Simulation summary

We ran r²SCAN-D4/SMD//B3LYP-D4 on HF2⁻ attack with Si–N bond breaking at the SiF2-NH site of a SiF2NH(SiH2NH) ring cluster representing silicon nitride in aqueous medium (explicit solvation by 3 further H2O, 1 mol dm⁻³ etchant, by an associative mechanism) (remark: this method missed its lab check; in ωB97M-V/SMD it lies below a neighboring minimum, so is no barrier from that side) and found that its Gibbs energy of the first transition state relative to the separated reactants (Si-F forms, 25 °C) is 22.6 kJ/mol. When one impact of a neutral 25 eV Ar atom on clean Si(100)-p(2×2) asymmetric-dimer surface after addition of 8.5 F/nm² (0° off-normal, 0 K slab, initial line of flight 0.78 Å from F (1.4 Å above z = 0) and 0.24 Å from Si (0.1 Å below), depth z positive into the slab from the outermost host atom) is calculated with r²SCAN molecular dynamics (remark: one trajectory, not a mean), the kinetic energy of the slab (at 68.4 fs) is 16.05 eV, the kinetic energy of the slab (at 109.2 fs) is 10.21 eV, the kinetic energy of the slab (at 151.1 fs) is 4.67 eV, the kinetic energy of the slab (at 235.1 fs) is 5.82 eV, the kinetic energy of the slab (at 277.1 fs) is 7.52 eV and the kinetic energy of the slab (at 319.1 fs) is 5.43 eV. We ran HSE06 on r²SCAN geometries on an In atom (bonded to 7 O; 3.68 Å from the defect) at an O vacancy with one H 4.0 Å away (charge -1; as H on metal; the missing O was bonded to 2 In and 2 Zn; the metals nearest to the vacant site are Ga at 1.6 Å, In at 1.6 Å, Zn at 2.1 Å, Ga at 3.2 Å and Zn at 3.4 Å) in amorphous In-Ga-Zn oxide (In:Ga:Zn = 3:1:1) (remark: such values missed their lab check, which had only other elements; a learned potential made the glass; it may ionize in a larger cell; metals trap two of the electrons, and in HSE06 such forms are almost never as stable as charge +1; the sign means little, as η is near 1) and found that its quadrupole coupling C_Q of ¹¹⁵In is -196 MHz. We ran r²SCAN+rVV10//rev-vdW-DF2 on Al(iPr-amd) adsorbed on Al-terminated Ni2Al3(10-11) (iPr-amd: N,N'-diisopropylacetamidinate) (remark: the same calculation in rev-vdW-DF2 missed its lab check) and found that its formation energy (against Al(s), CH4(g), NH3(g) and H2(g)) is 5.74 eV. We ran r²SCAN molecular dynamics on a recoiling N atom in Si3N4 (β-Si3N4 structure, on a threefold axis, bonded to 3 Si, 182-atom cell at 0 K, kicked along [-0.96 1 -0.04 0.97], 15° from pointing at a bonded neighbour, on a line that passes 0.5 Å from the Si atom 1.7 Å ahead, one trajectory after a recoil of 42.8 eV) and found that its distance of the struck atom from its site (at 292.66 fs) is 2.36 Å and its distance of the struck atom from its site (at 440.45 fs) is 2.07 Å. When an O atom (bonded to 1 In, 1 Ga and 1 Zn; to 2 In, 1 Ga and 1 Zn without the defect; 3.69 Å from the defect) at interstitial H (charge -1; as a hydroxyl; nearest metals Zn at 2.6 Å, In at 2.7 Å, Ga at 2.8 Å, In at 2.9 Å and In at 2.9 Å) in amorphous mixed oxide of indium, gallium and zinc in the atomic proportions 5:1:6 is calculated with HSE06 on r²SCAN geometries (remark: such values missed their lab check; a learned potential made the glass; it may ionize in a larger cell; metals trap two of the electrons, and in HSE06 such forms are almost never as stable as charge +1), the quadrupole coupling C_Q of ¹⁷O is 3.70 MHz. We ran r²SCAN ΔSCF on a Ga atom (neighbours O at 1.92, 1.96, 1.99 and 2.06 Å; H at 1.60 Å; nearest metal Ga at 2.87 Å; 1.6 Å from the defect) at interstitial H (charge -1; as H on metal; nearest metals Ga at 1.6 Å, Zn at 2.0 Å, Ga at 3.1 Å, Zn at 3.1 Å and Zn at 3.2 Å) in amorphous Ga-Zn oxide (Ga:Zn = 5:1) (remark: not checked against measurements; a learned potential made the glass; usually not the lowest form at this charge; includes a lasting rearrangement of the glass; without the cell's charged background, about 0.2 eV higher per unit of positive charge) and found that its core-level Ga 2p binding-energy shift (relative to its element's mean in the defect-free film) is -0.31 eV. When N at the Cu(111)/Ti(0001) coincidence interface (1 solute per 0.66 nm², 4:3 surface unit cell match, twist angle 30°, Ti strain -0.6% and -0.6%) is calculated with GGA-PBEsol (remark: the same calculation in r2SCAN missed its lab check; an idealized interface, with no sites tried inside the Ti; a lower, rearranged form isn't counted; the conductor would break within itself first), the Rice-Wang change in the work of separation per solute atom (negative if embrittling) (solute on the Ti fracture surface) is -1.08 eV. When the gas-phase abstraction Sb(N(CH3)2)3 + CH3 → Sb(CH3NCH2)(N(CH3)2)2 + CH4 is calculated with ωB97X-D3(BJ), the C-H distance (reacting bond in the first reactant) is 1.11 Å, the C-H Mayer bond order (reacting bond in the first reactant) is 0.95, the Hirshfeld charge on the Sb in the first reactant is 0.45 e and the Hirshfeld charge on the C at the reaction site in the first reactant is -0.08 e. We ran r²SCAN on an In atom (neighbours O at 2.06, 2.06, 2.17 and 2.17 Å; H at 1.87 Å; nearest metal Zn at 3.07 Å; 1.87 Å from the defect) at interstitial H (charge -1; as H on metal; nearest metals In at 1.9 Å, In at 2.0 Å, In at 2.8 Å, Zn at 3.0 Å and In at 3.2 Å) in amorphous In-Zn mixed oxide with a molar In-to-Zn ratio of 5:1 (remark: such values missed their lab check, which had only other elements; a learned potential made the glass; usually not the lowest form at this charge; includes a lasting rearrangement of the glass) and found that its quadrupole coupling C_Q of ¹¹⁵In is 341 MHz and its field-gradient asymmetry η is 0.48. We ran r²SCAN+rVV10 on the reaction O-H* + O-Zr(C5H5)(NMe2)2* → (O)2Zr(C5H5)(NMe2)* + HNMe2 (later ligand exchange; following O-H* + ZrCp(NMe2)3 → O-Zr(C5H5)(NMe2)2* + HNMe2; the grafted Zr is bonded to two O and one OH of the surface) on hydroxylated monoclinic HfO2(001), with 7.6 bridging OH per nm² (1.06 nm² cell) and found that its highest occupied level of the slab (before the step, relative to vacuum) is -5.27 eV, its lowest unoccupied level of the slab (before the step, relative to vacuum) is -1.61 eV, its highest occupied level of the slab (after the step, with any gaseous product gone, relative to vacuum) is -5.38 eV and its lowest unoccupied level of the slab (after the step, with any gaseous product gone, relative to vacuum) is -2.04 eV. When F in an interstitial position (F_i) in IGZO (space group P2/m) (Ga and Zn ordered in rows, charge +2, spin 3/2, about Cs symmetry, nucleus: In with 6 O at 2.14 to 2.25 Å, 7.38 Å from the atom with the most spin, mean of 2 alike) is calculated with r²SCAN on HSE06 geometries (remark: the isotropic part lacks core polarization), the isotropic ¹¹⁵In hyperfine coupling a is -5.34 MHz and the axial ¹¹⁵In hyperfine coupling b (A∥ = a + 2b) is 0.08 MHz. We ran RPBE on aluminum phosphide (space group F-43m) (under uniaxial tension along [100], all other stress components relaxed) and found that its true tensile stress (at 15% tensile strain) is 15.5 GPa, its true tensile stress (at 17.5% tensile strain) is 18.1 GPa, its true tensile stress (at 20% tensile strain) is 20.6 GPa, its true tensile stress (at 22.5% tensile strain) is 22.9 GPa, its true tensile stress (at 25% tensile strain) is 25.0 GPa and its true tensile stress (at 27.5% tensile strain) is 26.8 GPa. When one O atom interacting with a free-standing 1H-MoS2 monolayer containing one V_S on its top face is calculated with HSE06-D3(BJ) on r²SCAN+rVV10 geometries (remark: r2SCAN+rVV10 missed the one such barrier measured; bonds of the sheet break open; the guest pulls one of the sheet's atoms from its place; partly strain, at r2SCAN+rVV10's lattice constant), the energy relative to the free atom (at the transition state for passing through) is -0.42 eV, the energy relative to ½ O2 (at the transition state for passing through) is 2.26 eV and the energy relative to an adatom on the pristine sheet (at the transition state for passing through) is 2.78 eV. We ran rev-vdW-DF2//r²SCAN+rVV10 on the removal of one surface atom as WOCl4(g) on (2×1) O/W(110) surface (1/2 ML O in 3-fold hollows) with an additional 14.2 adsorbed Cl per nm² (surface area of 1.13 nm² per cell) (remark: not checked against measurements; a rebuilt layer, which a real surface needn't reach; an upper bound) and found that its removal energy (at the easiest site found, with any ligands taken from the surface) is 1.76 eV. We ran r²SCAN on Sb-doped rutile GeO2 (P42/mnm) with 4.17% of the Ge sites substituted (1.5×10²¹ cm⁻³) (periodic neutral impurities, r2SCAN lattice of the undoped host, spin-orbit coupling neglected) (remark: the same calculation in HSE06 missed its lab check) and found that its optical effective mass along c (undoped host with as many electrons in rigid bands) is 0.430 m_e and its optical effective mass perpendicular to c (undoped host with as many electrons in rigid bands) is 0.530 m_e. We ran r²SCAN+rVV10 on the reaction Si-O + CH3OH → Si-OCH3 + H-O of one molecule with one Si-O bond in OSG (SiCOH) with one methyl group per Si atom (modeled as Si22C22O33H66) (product state, one 1.63 Å Si–O bond chosen for a low-energy product, attacked Si bonded to 4 O, leaving O bonded to 2 Si at 128° to the reacting bond) (remark: the glass is a bond-switching model) and found that its distance from the attacked Si to the leaving O is 3.84 Å, its distance from the attacked Si to the molecule's O is 1.64 Å, its distance from the molecule's O to the transferred H is 1.97 Å and its distance from the leaving O to the transferred H is 0.97 Å. We ran RPBE//rev-vdW-DF2 on Si(CH3)3(N(C(CH3)(NCH3))(CH3)) on Ni(111) (remark: the same calculation in rev-vdW-DF2 missed its lab check) and found that its adsorption energy (negative if bound) is 1.08 eV and its formation energy (against CH4(g), NH3(g), SiH4(g) and H2(g)) is 7.49 eV. We ran HSE06-D3(BJ)//r²SCAN+rVV10 on the etch step *Sn + *OH + HBr(g) → *Sn-Br + H2O(g) (HBr turning OH into H2O) on hydroxylated rutile SnO2(110), with 4.7 terminal OH and 4.7 bridging OH per nm² (simulation cell of 1.29 nm²) (remark: not checked against measurements; sensitive to the slab's thickness) and found that its adsorption energy before reaction (negative if bound) is -0.35 eV, its reaction energy (from the separated reactants to the separated products) is -0.68 eV, its reaction energy (from the separated reactants to the adsorbed products, before desorption) is -1.06 eV and its desorption energy of the gaseous product is 0.38 eV. When a Ca dopant on a Si site (Ca_Si) in nickel disilicide (space group Fm-3m) is calculated with r²SCAN (remark: not checked against measurements), the solution energy (against bulk Ca and bulk Si) is 1.24 eV. When an O atom (bonded to 3 In and 1 Zn; 3.62 Å from the defect) at interstitial H (charge +1; as a hydroxyl; nearest metals In at 2.6 Å, In at 2.7 Å, In at 2.8 Å, In at 2.9 Å and In at 3.0 Å) in amorphous In-Zn mixed oxide with a molar In-to-Zn ratio of 2:1 is calculated with r²SCAN (remark: not checked against measurements; a learned potential made the glass; without the cell's charged background, about 0.2 eV higher per unit of positive charge; with the core hole its sign may differ), the initial-state O 1s binding-energy shift (relative to its element's mean in the defect-free film) is 0.16 eV and the initial-state O 1s binding-energy shift (relative to the same atom without the defect) is 0.06 eV. When an O atom (neighbours In at 2.04 Å (which has 4 O), In at 2.07 Å (5 O), In at 2.13 Å (5 O); 2.83 Å from the defect) at an O vacancy (charge +2; the missing O was bonded to 3 In; nearest metals In at 2.3 Å, In at 2.4 Å, In at 3.3 Å, In at 3.4 Å and In at 4.0 Å) in amorphous In2O3 (a-In2O3) (broadened by 1 eV, energy scale aligned to the experimental peak of ZnO) is calculated with r²SCAN with half a core hole (remark: such values missed their lab check; a learned potential made the glass; includes a lasting rearrangement of the glass), the onset of the O K-edge absorption (where the cross-section reaches 0.25 Mb) is 531.49 eV, the centroid of the O K-edge absorption (over 528 to 548 eV) is 538.45 eV, the peak energy of the O K-edge absorption (1st of 4 peaks) is 533.7 eV, the peak energy of the O K-edge absorption (2nd of 4 peaks) is 537.3 eV, the peak energy of the O K-edge absorption (3rd of 4 peaks) is 542.3 eV and the peak energy of the O K-edge absorption (4th of 4 peaks) is 547.2 eV. We ran rev-vdW-DF2 on the transition state for diffusion of N into the Al-terminated θ-CuAl2(001) surface (9.6×10¹⁴ N atoms/cm² adlayer (7 per cell), weakest-bound atom, others on the surface, between most stable sites at ≤ 2.15 Å and 2.15–5 Å depth) (remark: the layer reconstructs the surface, and other reconstructions may be lower; a whole plane shifted sideways, so it may depend on the slab's size; the saddle leads to a state with another adatom moved) and found that its vibrational frequency of N in the fixed host (lower of two modes across the path) is 409 cm⁻¹ and its vibrational frequency of N in the fixed host (higher of two modes across the path) is 689 cm⁻¹. We ran HSE on the Li-Mn pair (Li_Ga–Mn_Ga) in wurtzite gallium nitride (space group P63mc) (charge 0, spin 1, about Cs symmetry, nucleus: N with 1 Mn at 1.71 Å, 2 Ga at 2.00 Å and 1 Li at 2.27 Å, 1.71 Å from the atom with the most spin) and found that its net p spin on the atom (in its PAW sphere) is -0.072 electrons.